Computed values

compound  space group  case  method  remark  E_f [eV]
La7Bi2SbN2  I4/mmm, #139  neutral lanthanum-site vacancy (site 3 of 3), 24 atoms per supercell, pure elements as reference  HSE06  doubtful: it includes the strain energy of another functional's geometry  1.38
Ag2CoSn3Se8  R-3m, #166  neutral tin-site vacancy, 28 atoms per supercell, pure elements as reference  SevenNet-l3i5 (machine-learned potential)  -  2.45
Ra2CuPoO6  Fm-3m, #225  neutral oxygen-site vacancy, 40 atoms per supercell, pure elements as reference  mBEEF  doubtful: it includes the strain energy of another functional's geometry  0.29
TiNi3Si4  Pmc21, #26  neutral silicon-site vacancy (site 4 of 4), 32 atoms per supercell, pure elements as reference  LDA  doubtful: it includes the strain energy of another functional's geometry  2.22
HfPd5Al  P4/mmm, #123  neutral hafnium-on-aluminum antisite defect, 56 atoms per supercell, pure elements as reference  r²SCAN  -  1.41
BaAu3Si  I4mm, #107  neutral barium self-interstitial, 25 atoms per supercell, pure elements as reference  r2SCAN+SOC  doubtful: it includes the strain energy of another functional's geometry  2.13
Ge3Si2C  P3m1  neutral Ge vacancy (next to 3 Ge and 1 Si), 24-atom cell, from the pure elements  r²SCAN  -  1.73
La2Ir4RhGe3  P-4m2, #115  neutral lanthanum-site vacancy, 30 atoms per supercell, pure elements as reference  r²SCAN  -  4.95
NbMo3S7Se  Cm, #8  neutral molybdenum-site vacancy (next to 5 S and 1 Se), 24 atoms per supercell, pure elements as reference  MACE-MPA-0 (machine-learned potential)  doubtful: it includes the strain energy of another functional's geometry  5.22
Hg2STe  I-42d  neutral F interstitial, 32-atom cell, from the pure elements  r²SCAN  -  -1.37
KMgBi  P4/nmm, #129  neutral potassium-site vacancy, 24 atoms per supercell, pure elements as reference  r²SCAN  -  1.90
YSc2Zn  P4/mmm, #123  neutral interstitial boron atom, 32 atoms per supercell, pure elements as reference  r2SCAN+SOC  doubtful: it includes the strain energy of another functional's geometry  -0.11
Sr2ZnNSb  P21/m, #11  neutral antimony-site vacancy, 30 atoms per supercell, pure elements as reference  r²SCAN  -  3.67
Zr2Nb2Pd  I4/mmm, #139  neutral palladium-site vacancy, 25 atoms per supercell, pure elements as reference  SevenNet-l3i5 (machine-learned potential)  -  2.57
Hf2Zr2NbS10  P-3m1, #164  neutral sulfur-site vacancy (site 3 of 5), 45 atoms per supercell, pure elements as reference  r2SCAN+SOC  doubtful: it includes the strain energy of another functional's geometry  4.28
Ga6AsSb5  C2  neutral F interstitial, 36-atom cell, from the pure elements  LDA  doubtful: it includes the strain energy of another functional's geometry  -2.33
Ir3PtNi4Si8  Pm  neutral Si vacancy (site 6 of 8), 32-atom cell, from the pure elements  r²SCAN  -  2.35
YPd5Ga  P4/mmm, #123  neutral yttrium-site vacancy, 28 atoms per supercell, pure elements as reference  PBEsol  -  5.76
FeAlO4  I41md, #109  neutral iron-on-aluminum antisite defect, 36 atoms per supercell, pure elements as reference  r2SCAN-L  not the ground state; doubtful: it includes the strain energy of another functional's geometry  3.73
UPdGa  P31m, #157  neutral uranium-site vacancy, 27 atoms per supercell, pure elements as reference  MACE-MPA-0 (machine-learned potential)  -  1.62
Sr3In8Sn3  C2/m  neutral Sn vacancy (10-fold site), 28-atom cell, from the pure elements  PET-OMAD-S (machine-learned potential)  -  0.17
HfSn3O8  P2  neutral Cu interstitial, 24-atom cell, from the pure elements  LDA  doubtful: it includes the strain energy of another functional's geometry  3.31
MnCo2Sn  P4/mmm  neutral Co-on-Sn antisite, 32-atom cell, from the pure elements  PBEsol  -  0.97
Zr7TiN8  P4/mmm, #123  neutral nitrogen-site vacancy (site 4 of 4), 32 atoms per supercell, pure elements as reference  r²SCAN  -  3.72
NaMgIrH6  F-43m  neutral Na-on-Mg antisite, 36-atom cell, from the pure elements  r²SCAN  -  2.51
Ca2Ni3P4  P-4m2, #115  neutral nickel-site vacancy (site 2 of 3), 36 atoms per supercell, pure elements as reference  PBEsol  -  1.40
Ba2CuGe3  Fmmm, #69  neutral copper-on-germanium antisite defect (site 1 of 2), 24 atoms per supercell, pure elements as reference  rev-vdW-DF2  -  1.29
Hf6FeGe2  P31m, #157  neutral interstitial nitrogen atom, 27 atoms per supercell, pure elements as reference  r²SCAN  doubtful  -2.82
V3W  Fm-3m, #225  neutral interstitial hydrogen atom, in the tungsten-rich limit, using a cell of 32 atoms  PBEsol  -  -0.29
HfTiFeIr  F-43m, #216  neutral hafnium-on-iridium antisite defect, 32 atoms per supercell, pure elements as reference  optB88-vdW  doubtful: it includes the strain energy of another functional's geometry  3.35
In7AlP6As2  R3m, #160  neutral aluminum-on-indium antisite defect (site 7 of 7), 48 atoms per supercell, pure elements as reference  PET-OMat-S (machine-learned potential)  -  -0.69
TlHgInCl6  P312, #149  neutral interstitial lithium atom, 27 atoms per supercell, pure elements as reference  HSE06  doubtful: it includes the strain energy of another functional's geometry  -0.99